ωB97M-V/SMD//B3LYP-D4 run on first transition state in the aqueous cleavage of the Si-O bond of Si(NH2)(OH)2-OSiH3 (a cluster model of silicon oxynitride) by HO2⁻ (keeping its O-O bond), 3 further explicit waters, etchant at 1 mol/L, associative path; at this point: Si-O forms and H transfer finished: Wiberg index of the scissile Si–O bond to the leaving group = 0.60, net atomic charge of the silicon centre from intrinsic atomic orbitals = 1.83 e, IAO-derived partial atomic charge on the O being displaced = -1.04 e, Si-O WBO (bond being formed) = 0.29
r2SCAN molecular dynamics run on reconstructed variant of F-bearing amorphous SiO2, one impact of a neutral 35 eV Ar atom, incident along the normal, aimed at a point 0.1 Å from the highest atom, which is F, on a line that passes 0.10 Å from F 0.8 Å above the top and 1.02 Å from Si 0.4 Å below the top, slab at 0 K, depths below the host's highest atom, negative above it (remark: one trajectory, not a mean; a learned potential made the glass) finished: nearest-neighbor distance of the projectile at t = 1 fs = 3.22 Å, nearest-neighbor distance of the projectile at t = 6 fs = 2.57 Å, nearest-neighbor distance of the projectile at t = 11 fs = 1.94 Å, nearest-neighbor distance of the projectile at t = 16.6 fs = 1.46 Å, nearest-neighbor distance of the projectile at t = 18 fs = 1.44 Å, nearest-neighbor distance of the projectile at t = 30.6 fs = 2.37 Å